Calculated properties

We ran r2SCAN+rVV10 on BiSbSnTe<sub>4</sub> (R-3m, rhombohedral) and found that its a-axis length is 4.372 Å, its unit-cell parameter c is 84.64 Å, its density is 6.825 g cm⁻³, its mean nearest-neighbor separation is 3.075 Å and its mean interlayer d-spacing is 14.11 Å.